Computed values

Formula, Space group, System, Functional, Remark, Result
Ru(0001)/a-SiO₂/Ru(0001) MIM structure with 1.1 added oxygen atoms per nm², -, O atom (bonded to 1 Si at 1.60 Å and 1 Ti at 1.85 Å with an angle of 140°; bonded to the added Ti; 3.4 Å into the amorphous SiO2 from the electrode's outer plane) at Ti on Si's site (2.6 Å into the amorphous SiO2 from the electrode's outer plane) in a stack, LAK ΔSCF on r²SCAN geometries, atoms' shifts narrowly missed their lab check; one small model of the interface, "ΔBE (O 1s, same atom, with defect minus without) -1.35 eV"
Al₂O₃/Si(001), -, O atom (bonded to 1 H at 0.99 Å and 2 Al at 1.78 to 1.79 Å; bonded to the added H; 2.1 Å into the amorphous Al2O3 from the interface) at interstitial H (charge +1; 1.5 Å into the amorphous Al2O3 from the interface) in a stack, HSE06 ΔSCF, atoms' shifts narrowly missed their lab check; one small model of the interface, O 1s core-level shift with respect to the mean binding energy in the interior of a-Al₂O₃ without the defect 2.48 eV
(101) surface of α-cristobalite SiO₂ with a single-silanol density of 4.9 nm⁻², -, "O atom (in a molecule with no bond to the surface; bonded to C and Si; one of 2 alike) of intact adsorbed (3-aminopropyl)triethoxysilane, coverage 0.61 per nm²", r²SCAN ΔSCF on r²SCAN+rVV10 geometries, not checked against measurements, core-level O 1s binding-energy shift (relative to O bonded to C and Si in gaseous APTES) 0.16 eV
amorphous InGaZnO₄ quenched at 270 K/ps, -, "O atom (neighbours Zn at 1.94 Å (which has 4 O), Zn at 2.05 Å (4 O), In at 2.07 Å (5 O), Zn at 2.13 Å (4 O); 1.94 Å from the defect) at an O vacancy (charge +2; the missing O was bonded to 1 In, 1 Ga and 1 Zn; nearest metals Zn at 1.9 Å, In at 2.2 Å, Zn at 2.5 Å, Ga at 3.1 Å and Zn at 3.4 Å)", r²SCAN ΔSCF, "not checked against measurements; a learned potential made the glass; includes a lasting rearrangement of the glass; without the cell's charged background, about 0.2 eV higher per unit of positive charge", "O 1s chemical shift in binding energy, referenced to the average of all O sites in the defect-free film 0.18 eV"
zinc-blende InP, "F4̄3m, cubic", "Cd_In-O_P associate, charge 0, atom: O with 3 In at 2.24 Å and 1 Cd at 2.69 Å, part of the defect", PBEsol ΔSCF on r²SCAN geometries, such values missed their lab check; HSE06 may give another structure; one k-point can split like atoms by about 0.3 eV, ΔEB(O 1s) relative to O_P (q = +1) -0.45 eV
a-HfO₂ on monolayer WS₂, -, O atom (bonded to 1 O at 1.44 Å and 1 Hf at 2.02 Å with an angle of 107°; 0.0 Å from the defect's centre; 2.5 Å into the amorphous HfO2 from the interface) at an O dangling bond (backed by one Hf) (charge +1; 2.5 Å into the amorphous HfO2 from the interface) in a stack, HSE06 ΔSCF on HSE06+D3(BJ) geometries, atoms' shifts narrowly missed their lab check; one small model of the interface; atoms move off their sites, "ΔBE (O 1s, same atom, with defect minus without) 1.78 eV"
HfO2 on Si(001), -, O atom (bonded to 1 Si at 1.64 Å and 1 Sb at 2.02 Å with an angle of 144°; bonded to the added Sb; 0.3 Å into the amorphous HfO2 from the interface) at a Si dangling bond (backed by two Si and one O) with Sb in place of the Si (charge 0; 0.1 Å into the Si from the interface) in a stack, PBEsol ΔSCF on HSE06 geometries, atoms' shifts narrowly missed their lab check; one small model of the interface, "ΔBE (O 1s, same atom, with defect minus without) -0.75 eV; initial-state contribution to the O 1s core-level shift relative to the same atom without the defect -0.32 eV; final-state contribution to the O 1s core-level shift relative to the same atom without the defect -0.43 eV"
amorphous indium zinc oxide with an atomic In:Zn ratio of 1:3, -, "O atom (neighbours Zn at 2.01 Å (which has 4 O), Zn at 2.05 Å (4 O), Zn at 2.06 Å (4 O), In at 2.18 Å (5 O)), defect-free, quenched sample 5", r²SCAN ΔSCF, not checked against measurements; a learned potential made the glass, "O 1s chemical shift in binding energy, referenced to the average of all O sites in the defect-free film 0.12 eV"
amorphous indium gallium oxide with an atomic In:Ga ratio of 2:1, -, "O atom (neighbours In at 2.08 Å (which has 5 O), In at 2.13 Å (6 O), In at 2.27 Å (6 O), In at 2.47 Å (7 O)), defect-free, quenched sample 8", LAK ΔSCF on r²SCAN geometries, not checked against measurements; a learned potential made the glass, "O 1s chemical shift in binding energy, referenced to the average of all O sites in the defect-free film -0.13 eV"
SiO₂/Si(001), -, O atom (bonded to 2 Si at 1.63 Å with an angle of 129°; 2.8 Å from the defect's centre; 2.1 Å into the amorphous SiO2 from the interface) at an O dangling bond (backed by one Si) with added OH (charge 0; 3.0 Å into the amorphous SiO2 from the interface) in a stack, PBEsol ΔSCF on HSE06 geometries, atoms' shifts narrowly missed their lab check; one small model of the interface, "O 1s core-level shift with respect to the mean binding energy in the interior of a-SiO₂ without the defect -0.48 eV; initial-state (IS) core-level shift ΔEIS of O 1s, with the mean binding energy inside the defect-free amorphous SiO₂ taken as zero 0.10 eV; O 1s final-state shift, referenced to the mean peak position in the interior of the pristine amorphous SiO₂ -0.58 eV"
amorphous Ga-Zn oxide (Ga:Zn = 1:1), -, "O atom (of a hydroxyl; neighbours Zn at 2.06 Å (which has 5 O), Zn at 2.08 Å (4 O), Ga at 2.09 Å (5 O); H at 0.974 Å; 0.97 Å from the defect) at interstitial H (charge -1; as a hydroxyl; nearest metals Zn at 2.5 Å, Ga at 2.6 Å, Ga at 2.6 Å, Zn at 2.7 Å and Zn at 2.9 Å)", LAK ΔSCF on r²SCAN geometries, "a learned potential made the glass; metals trap two of the electrons; without the cell's charged background, about 0.2 eV higher per unit of positive charge", "O 1s chemical shift in binding energy, referenced to the average of all O sites in the defect-free film 0.83 eV"
HfZrO4, Pc, "Ta on Hf's site next to a vacancy of Hf, polar orthorhombic phase, Hf and Zr in alternate (001) planes, charge -1, atom: O with 1 O at 1.48 Å and 1 Zr at 2.14 Å, 1.7 Å from the defect", HSE06 ΔSCF on r²SCAN geometries, such values missed their lab check, O 1s XPS chemical shift vs. the equivalent site in the defect-free crystal 1.30 eV; O 1s BE shift referenced to the mean over O sites in the pristine host 1.06 eV
HfO₂/SiO₂ on (001) Si₀.₇₅Ge₀.₂₅ coherently strained to silicon, -, added O atom (bonded to 1 H at 0.96 Å and 1 Si at 1.63 Å with an angle of 117°; 0.9 Å into the amorphous SiO2 from the Si0.75Ge0.25/SiO2 interface at the channel's lower face) at a Si dangling bond (backed by two Ge and one O) with added OH (charge 0; 0.4 Å into the amorphous SiO2 from the Si0.75Ge0.25/SiO2 interface at the channel's lower face) in a stack, r²SCAN ΔSCF on HSE06 geometries, atoms' shifts narrowly missed their lab check; one small model of the interface; the alloy is an ordered stand-in, shift in the oxygen 1s binding energy from its average in the interior of the amorphous SiO₂ on the channel's upper face in the structure without the defect -0.42 eV
rhombohedral perovskite LaAlO₃, -, "Si_Al-V_Al associate, charge -2, atom: O with 1 Al at 1.81 Å and 4 La at 2.40 to 2.71 Å, 2.0 Å from the defect", PBEsol ΔSCF on r²SCAN geometries, such values missed their lab check, ΔBE(O 1s) vs. defect-free bulk -1.01 eV
(0001̄) face of SiC (4H polytype) in which every outermost carbon atom carries one hydrogen atom, -, "O atom (in HO2; bonded to O, and to C of the surface) of reacted O2 (turned into HO2 (with H from the slab, on C)), coverage 1.02 per nm²", HSE06 ΔSCF on r²SCAN+rVV10 geometries, "not checked against measurements; other products may be lower; less sure, as electrons probably drifted into a level that the hole pulls down", O 1s binding energy shift relative to O bonded to 2 H in gas-phase H₂O -3.08 eV
bare Pt(111), -, "O atom (in OH; bonded to H, and to Pt of the surface; accepting an H bond from O) of reacted H2O2 (split into 2 × OH (on Pt)), coverage 0.94 per nm²", PBEsol ΔSCF on r²SCAN+rVV10 geometries, not checked against measurements; other products may be lower, "O 1s CLS (ref. O bonded to H and O in gaseous H₂O₂, work function of the adsorbate-free surface added) -5.10 eV"